polar orthorhombic (Pca21) ZrO2, clamped to the polar phase's (111) plane at -3% biaxial strain, in its own lowest orientation by r²SCAN (remark: not checked against measurements) => ΔE vs. polar Pca21 film -0.8 meV per formula unit
t-phase Hf0.5Zr0.5O2 (space group P42/nmc) with 6.25 cation% Ge, -3% biaxial strain relative to the polar phase's (001) plane, lowest-energy orientation for this phase, one Hf15Zr15Ge2O64 SQS cell by r²SCAN (remark: the same calculation in r2SCAN+rVV10 missed its lab check; the tetragonal cell is distorted, and is tetragonal only on average) => ΔE vs. polar Pca21 film -31.8 meV per formula unit
antipolar orthorhombic (Pbca) Hf0.5Zr0.5O2 with Gd on 6.25% of the cation sites and compensating vacancies on 1.56% of the O sites, clamped to the polar phase's (001) plane at -1% biaxial strain, in its own lowest orientation, one quasi-random Hf15Zr15Gd2O63 cell by r2SCAN+rVV10 (remark: not checked against measurements) => ΔE vs. polar Pca21 film -17.4 meV per formula unit
ZrO2:Ge (Pca2₁, Ge on 6.25% of cation sites), -1% biaxial strain relative to the polar phase's (111) plane, lowest-energy orientation for this phase, one Zr30Ge2O64 SQS cell by HSE06 on r2SCAN+rVV10 geometries (remark: not checked against measurements) => ΔE vs. polar Pca21 film -0.1 meV per formula unit
Y-doped polar orthorhombic ZrO2 (Pca2₁) with Y on 6.25% of cation sites and charge-compensating vacancies on 1.56% of O sites, -2% biaxial strain relative to the polar phase's (111) plane, lowest-energy orientation for this phase, one Zr30Y2O63 SQS cell by r²SCAN (remark: not checked against measurements) => ΔE vs. polar Pca21 film -0.7 meV per formula unit
vacancy-compensated Ca-doped Hf0.5Zr0.5O2 (monoclinic, P21/c) with 3.12% Ca on cation sites and 1.56% vacancies on O sites, -2% biaxial strain relative to the polar phase's (001) plane, lowest-energy orientation for this phase, one Zr16Hf15CaO63 SQS cell by GGA-PBEsol (remark: not checked against measurements) => ΔE vs. polar Pca21 film -35.8 meV per formula unit
vacancy-compensated Sc-doped ZrO2 (monoclinic, P21/c) with 6.25% Sc on cation sites and 1.56% vacancies on O sites, 0% biaxial strain relative to the polar phase's (001) plane, lowest-energy orientation for this phase, one Zr30Sc2O63 SQS cell by r2SCAN+rVV10 (remark: not checked against measurements) => ΔE vs. polar Pca21 film -29.8 meV per formula unit
m-phase HfO2 with P21/c symmetry, epitaxial constraint: polar phase (011), biaxial strain +1%, orientation chosen by lowest energy for this phase by r²SCAN (remark: not checked against measurements) => ΔE vs. polar Pca21 film 61.5 meV per formula unit
charge-compensated Y-doped tetragonal Hf0.5Zr0.5O2 (P42/nmc) with Y on 6.25% of cation sites and vacancies on 1.56% of O sites, 0% biaxial strain relative to the polar phase's (111) plane, lowest-energy orientation for this phase, one Hf15Zr15Y2O63 SQS cell by GGA-PBEsol (remark: the same calculation in r2SCAN+rVV10 missed its lab check) => ΔE vs. polar Pca21 film 20.1 meV per formula unit
antipolar orthorhombic (Pbca) HfO2 with Ti on 6.25% of the cation sites, clamped to the polar phase's (001) plane at -1% biaxial strain, in its own lowest orientation, one quasi-random Hf30Ti2O64 cell by r2SCAN+rVV10 (remark: not checked against measurements) => ΔE vs. polar Pca21 film -23.7 meV per formula unit
charge-compensated Ca-doped tetragonal HfO2 (P42/nmc) with Ca on 3.12% of cation sites and vacancies on 1.56% of O sites, +3% biaxial strain relative to the polar phase's (111) plane, lowest-energy orientation for this phase, one Hf31CaO63 SQS cell by r²SCAN (remark: the same calculation in r2SCAN+rVV10 missed its lab check; the tetragonal cell is distorted, and is tetragonal only on average) => ΔE vs. polar Pca21 film 16.7 meV per formula unit
charge-compensated Mg-doped tetragonal HfO2 (P42/nmc) with Mg on 3.12% of cation sites and vacancies on 1.56% of O sites, -2% biaxial strain relative to the polar phase's (001) plane, lowest-energy orientation for this phase, one Hf31MgO63 SQS cell by r2SCAN+rVV10 (remark: this method missed its lab check) => ΔE vs. polar Pca21 film 53.3 meV per formula unit
vacancy-compensated La-doped Hf0.5Zr0.5O2 (monoclinic, P21/c) with 6.25% La on cation sites and 1.56% vacancies on O sites, -2% biaxial strain relative to the polar phase's (001) plane, lowest-energy orientation for this phase, one Hf15Zr15La2O63 SQS cell by r²SCAN (remark: not checked against measurements) => ΔE vs. polar Pca21 film -16.5 meV per formula unit
Sr-doped polar orthorhombic HfO2 (Pca2₁) with Sr on 3.12% of cation sites and charge-compensating vacancies on 1.56% of O sites, -1% biaxial strain relative to the polar phase's (111) plane, lowest-energy orientation for this phase, one Hf31SrO63 SQS cell by GGA-PBEsol (remark: not checked against measurements) => ΔE vs. polar Pca21 film 0.0 meV per formula unit
vacancy-compensated Ca-doped ZrO2 (monoclinic, P21/c) with 3.12% Ca on cation sites and 1.56% vacancies on O sites, +2% biaxial strain relative to the polar phase's (111) plane, lowest-energy orientation for this phase, one Zr31CaO63 SQS cell by r²SCAN (remark: not checked against measurements) => ΔE vs. polar Pca21 film -10.7 meV per formula unit
antipolar o-Hf0.5Zr0.5O2 (Pbca) with Ce substituted at 6.25% of the cation sites, -2% biaxial strain relative to the polar phase's (001) plane, lowest-energy orientation for this phase, one Hf15Zr15Ce2O64 SQS cell by r²SCAN (remark: not checked against measurements) => ΔE vs. polar Pca21 film -37.1 meV per formula unit
antipolar Pbca phase of ZrO2 with Al substituted on 6.25% of the cation sites and 1.56% of the O sites vacant for charge compensation, -1% biaxial strain relative to the polar phase's (001) plane, lowest-energy orientation for this phase, one Zr30Al2O63 SQS cell by GGA-PBEsol (remark: not checked against measurements) => ΔE vs. polar Pca21 film 2.2 meV per formula unit
antipolar o-ZrO2 (Pbca) with Ce substituted at 6.25% of the cation sites, 0% biaxial strain relative to the polar phase's (111) plane, lowest-energy orientation for this phase, one Zr30Ce2O64 SQS cell by DFT-LDA (remark: not checked against measurements) => ΔE vs. polar Pca21 film -8.7 meV per formula unit
polar orthorhombic Hf0.5Zr0.5O2 (space group Pca2₁), +1% biaxial strain relative to the polar phase's (111) plane, lowest-energy orientation for this phase, one Hf16Zr16O64 SQS cell by r2SCAN+rVV10 (remark: not checked against measurements) => ΔE vs. polar Pca21 film 0.0 meV per formula unit
charge-compensated Ga-doped tetragonal Hf0.5Zr0.5O2 (P42/nmc) with Ga on 6.25% of cation sites and vacancies on 1.56% of O sites, -2% biaxial strain relative to the polar phase's (001) plane, lowest-energy orientation for this phase, one Hf15Zr15Ga2O63 SQS cell by r²SCAN (remark: the same calculation in r2SCAN+rVV10 missed its lab check; the tetragonal cell is distorted, and is tetragonal only on average) => ΔE vs. polar Pca21 film 6.8 meV per formula unit
Hf0.5Zr0.5O2:Ti (Pca2₁, Ti on 6.25% of cation sites), +1% biaxial strain relative to the polar phase's (001) plane, lowest-energy orientation for this phase, one Hf15Zr15Ti2O64 SQS cell by GGA-PBEsol (remark: not checked against measurements) => ΔE vs. polar Pca21 film -4.3 meV per formula unit
antipolar orthorhombic (Pbca) Hf0.5Zr0.5O2 with Sc on 6.25% of the cation sites and compensating vacancies on 1.56% of the O sites, clamped to the polar phase's (111) plane at +2% biaxial strain, in its own lowest orientation, one quasi-random Hf15Zr15Sc2O63 cell by r²SCAN (remark: not checked against measurements) => ΔE vs. polar Pca21 film -2.5 meV per formula unit
monoclinic (P21/c) ZrO2 with Ti on 6.25% of the cation sites, clamped to the polar phase's (001) plane at -1% biaxial strain, in its own lowest orientation, one quasi-random Zr30Ti2O64 cell by HSE06 on r2SCAN+rVV10 geometries (remark: not checked against measurements) => ΔE vs. polar Pca21 film -53.4 meV per formula unit
vacancy-compensated Al-doped Hf0.5Zr0.5O2 (monoclinic, P21/c) with 6.25% Al on cation sites and 1.56% vacancies on O sites, -1% biaxial strain relative to the polar phase's (001) plane, lowest-energy orientation for this phase, one Hf15Zr15Al2O63 SQS cell by GGA-PBEsol (remark: not checked against measurements) => ΔE vs. polar Pca21 film -39.1 meV per formula unit